amorphous MgSiO3, reaction Mg-O + H2O → Mg-OH + H-O of one molecule with one Mg-O bond, at one 1.91 Å bond picked for a low transition state, with the attacked Mg bonded to 5 O, and the leaving O to 1 Si and 2 Mg at angles of 88° and 170° to the bond, with the molecule beside it, before it reacts by r2SCAN+rVV10 (remark: a learned potential made the glass; other bonds change too) => distance from the attacked Mg to the leaving O 1.90 Å, distance from the attacked Mg to the molecule's O 3.27 Å, distance from the molecule's O to the transferred H 1.00 Å, distance from the leaving O to the transferred H 2.47 Å